Crystal, Theory, Remark, Result
Fm-3m LaH2(111) on P63/mmc Zr3Al3C5(0001), r²SCAN+rVV10, -, work of separation W_sep 1.87 J m⁻²; minimum distance across the interface d_min 1.86 Å; contact potential difference -1.90 eV
TmTl(110)/ZnGeN2(010), r²SCAN+rVV10, -, minimum distance across the interface d_min 2.13 Å; interface dipole barrier -1.12 eV
amorphous Dy0.7Ga0.3O1.5 on 4H-SiC, DFT-r2SCAN, a learned potential made the glass, density of the dielectric 7.317 g/cm3; optical dielectric constant of the insulator 3.644
InGaP2(001)/TaTe2 interface, DFT-r2SCAN, -, γ_int 0.59 J m⁻²
MgB2(10-11) deposited on TiO2(100) (P42/mnm), r²SCAN+rVV10 with HSE06 band edges, this method failed a lab check: a barrier's change between two metals on one substrate, electron injection barrier 0.45 eV; hole injection barrier 2.92 eV
Ta2GaC(0001)/Pr2O2S(0001), r²SCAN+rVV10, -, minimum distance across the interface d_min 2.10 Å; interface dipole barrier 2.73 eV
scheelite-structured CaMoO4(001)/Ir(001) interface, r²SCAN+rVV10 with HSE06 band edges, -, electron injection barrier 1.08 eV
crystalline HfPb/a-ZrO2 interface, r²SCAN with HSE06 band edges, a learned potential made the glass; doubtful, hole injection barrier 4.185 eV
P6/mmm ThNi2(10-10) on P42/nmc Zn3P2(100), r²SCAN+rVV10 with HSE06 band edges, this method failed a lab check: a barrier's change between two metals on one substrate, electron injection barrier 0.92 eV; hole injection barrier 0.25 eV
calcite-structured MgCO3(10−14)/Ag(001) interface, r²SCAN+rVV10, -, metal–substrate distance 2.48 Å
CoGa3 on BP(110), r²SCAN with HSE06 band edges, this method failed its lab check, electron injection barrier 1.52 eV; hole injection barrier 0.43 eV
I4/mmm SrO2(001) on Fm-3m HfO2(110), r²SCAN+rVV10, -, work of separation W_sep 1.43 J m⁻²; minimum distance across the interface d_min 2.19 Å; interface dipole barrier -0.35 eV
olivine-structured BeAl2O4(100)/K(110) interface, r²SCAN+rVV10, this method failed a lab check: a work of adhesion's change between two substrates, "work of separation W_sep 1.16 J m⁻²; min(W_sep, 2γ_metal) 0.26 J m⁻²; contact angle 0 degrees"
LaRh(010)/cubic LaAlO3(110), r²SCAN+rVV10, this method failed a lab check: work of separation, work of separation W_sep 1.05 J m⁻²
F-terminated diamond(100)/ZrNi3 interface, DFT-r2SCAN, -, γ_int -1.91 J m⁻²
Cd2SeTe(001)/Ta2Si interface, DFT-r2SCAN, -, γ_int 0.86 J m⁻²